DFT results

NaSnBr3 in P63 / r2SCAN+rVV10 / density ρ: 4.00 g/cm³ / cohesive energy per atom: 2.98 eV/atom
Li-Tb-In compound Li2TbIn in Fm-3m / DFT (PBEsol) (remark: 4f levels left out) / calculated electronic band gap: 0.00 eV
CaIn$_{2}$Pb$_{2}$ in C2/m / r2SCAN meta-GGA / ΔE$_{f}$: -0.27 eV/atom
chalcopyrite copper gallium sulfide / r2SCAN meta-GGA / ΔE$_{f}$: -0.71 eV/atom
Hg2IF3 in P3m1 / r2SCAN+D4 / ΔE$_{f}$: -1.23 eV/atom
SrP in Immm, gap: own, wavelength: 589, thickness: 500 / r2SCAN with independent particles and r2SCAN's gap, where absorption reaches 1 per μm (remark: by direct transitions alone, 0.68 eV above the indirect gap) / photon energy at α = 1 × 10⁴ cm⁻¹: 1.13 eV
Pb$_{2}$Sm$_{2}$O$_{7}$ in Fd-3m, element: Sm / r2SCAN, harmonic / single-axis r.m.s. atomic displacement √⟨u²⟩ of Sm at T = 298 K (r2SCAN meta-GGA): 0.072 Å
LaBiS3 in P21/m / r2SCAN meta-GGA / calculated electronic band gap: 1.85 eV
Na4CaIn2 in C2/m / r2SCAN meta-GGA / volume per atom: 29.3 A^3/atom
Ca$_{2}$Cu$_{2}$I in R-3m / phonons alone in PBEsol, at 300 K / electron mean free path at 300 K: 8.4 nm
Pb$_{2}$Si$_{5}$N$_{8}$ in Pmn2$_{1}$ / r2SCAN meta-GGA / electron effective mass for density of states calculations: 1.09 m₀ / electron effective mass in the lightest direction: 0.35 m₀ / largest principal value of the conduction-band effective mass tensor: 2.40 m₀ / CB to CB+1 separation ΔE at the CBM k-point: 0.42 eV / m*$_{DOS}$,h: 4.12 m₀ / minimum eigenvalue of the hole effective-mass tensor: 2.18 m₀
LaHgMo$_{2}$O$_{8}$ in P-1 / HSE06 hybrid DFT / calculated electronic band gap: 3.95 eV
Na$_{3}$Ba$_{3}$Bi$_{2}$Sb in P-62m / r2SCAN+rVV10, averaged at 300 K / average effective mass of holes: 0.30 m₀
Sr$_{4}$SnTe$_{5}$ in Imm2, gap: HSE06, wavelength: 589, thickness: 500 / r2SCAN with independent particles and HSE06's gap, where absorption reaches 1 per μm / photon energy at α = 1 × 10⁴ cm⁻¹: 1.31 eV
LiAu2PS4 in I222 / r2SCAN+D4 / ΔE$_{f}$: -0.47 eV/atom
BaZn$_{2}$O$_{3}$ in Cmc2$_{1}$ / r2SCAN meta-GGA / ΔE$_{f}$: -2.05 eV/atom